DFT results

bare Mo(110) versus α-cristobalite SiO2(101) with 4.9 single silanols per nm², initial uptake of MoOCl4 with no inhibitor, precursor pressure at the surface 10 Pa by transition-state theory on rev-vdW-DF2//r²SCAN+rVV10 (no better than guessing on published processes) (remark: this method missed its lab check on sticking probabilities; first steps on ideal surfaces, not a film's selectivity; this approach missed its lab check on selectivity; uptake on Mo(110) may be too high; uptake on hydroxylated cristobalite may be too low) => log10 of the uptake rate on Mo(110) over that on hydroxylated cristobalite (550 °C) 4.1